Simulation summary

| crystal | space group | system | theory | remark | result | experiment |
|---|---|---|---|---|---|---|
| L12 MgAg3 | Pm-3m | (1 1 1) slab, 9.4 Å film | r2SCAN+D4 | - | work function Φ 4.31 eV | - |
| C1 Ge3 Si12 | Pm | - | PBEsol | - | mean separation ⟨d⟩ between germanium and its 4 closest neighbors 2.382 Å; mean separation ⟨d⟩ between carbon and its 4 closest neighbors 2.066 Å | - |
| Al2SbAs | P-4m2 | - | PBE | - | theoretical maximum gap around the Fermi energy 0.692 eV; theoretical energy of the lowest unoccupied state relative to the highest occupied state 0.692 eV | - |
| arsenic(III) selenide (As2Se3) | C2/m | 2D form, 1 layer | PBE+D3(BJ) | - | energy of cleavage 0.49 J/m2 | - |
| S1 Se5 Sn2 Zr1 | P3m1 | indium substituting for tin (site 2 of 2), 1 in 8 | r2SCAN+rVV10 | - | theoretical maximum gap around the Fermi energy 0.577 eV; theoretical energy of the lowest unoccupied state relative to the highest occupied state 0.000 eV | - |
| Cr2Al | - | (110) film, about 8 Å thick, with Tl for the outermost Al | r2SCAN | - | work function Φ 4.64 eV | - |
| Ga6Te2SeS3 | - | sheet | PBE | - | electron affinity 4.00 eV | - |
| O10 Sb1 Ta3 | Pmm2 | fluorine substituting for oxygen (site 10 of 10), 10% F | PBEsol | - | lattice parameter along the a axis 3.878 Å; unit-cell parameter b 3.905 Å; unit cell dimension c 13.39 Å; average nearest-neighbor distance at the 2-coordinate dopant site 1.961 Å; ΔV_atom/V_atom 4.799 % | - |
| Mg1 Te3 Zn2 | Imm2 | (1 0 0) slab, 10.9 Å film | PET-OMAD-S (machine-learned potential) | - | surface energy γ 0.32 J/m2 | - |
| Au1 Na2 | I4/mcm | - | PBEsol | doubtful: it includes the strain energy of another functional's geometry | formation energy per atom -0.21 eV atom⁻¹ | - |
| Si4 Ta1 Ti1 | C2/m | (1 1 0) slab, 3.4 Å film | r2SCAN | doubtful: it includes the strain energy of another functional's geometry | surface energy γ 2.04 J/m2 | - |
| As1 In2 N1 | P3m1 | carbon substituting for nitrogen, 1 in 9 | PBE+D3 | - | density of states within about 0.4 eV of the Fermi energy 0.172 states/eV per atom | - |
| antimony(III) selenide (Sb2Se3) | Pnma | 2D form, 2 layers | HSE06@PBE | - | theoretical E_gap 1.22 eV | bulk Sb2Se3 (Pnma): band gap = 1.2 eV (300 K) |
| Ba1 Ni1 S2 | P4/nmm | (1 0 0) slab, 10.8 Å film | vdW-DF-cx | - | density of states within about 0.2 eV of the Fermi energy 0.548 states/eV per atom | - |
| As1 Nb1 S4 | Cm | 2D form, 1 layer | PBE+D3(BJ) | - | mean nearest-neighbour distance 2.395 Å; thickness between the outermost atoms 3.282 Å; lattice parameter along the a axis 3.390 Å; unit-cell parameter b 6.058 Å | - |
| AlBN2 | P3m1 | (11-20) surface, 4.3 Å film | LDA | - | ionization potential (IP) 5.19 eV | - |